DFT results

According to PET-OMAD-S (machine-learned potential), NiSi2 (Fm-3m) (-3% uniaxial strain along [001]) (remark: without LO-TO splitting) has a highest Γ-point phonon frequency of 356 cm⁻¹.
At the GFN1-xTB (tight binding) level, GeSi<sub>5</sub>N<sub>8</sub> (Pm) ((010) biaxial strain, ε = -1.6%) shows a cell volume per atom of 11.3 Å³/atom.